Task: estimate the DFT-PBEsol result for the Ru-substituted Σ5 (210)[001] STGB (Al site) of CsCl-type RuAl (solute concentration per unit boundary area: 0.84 nm⁻²) (remark: not checked against measurements).
Answer: energy of segregation from the same kind of site in bulk RuAl to the most stable site (negative if bound) -0.83 eV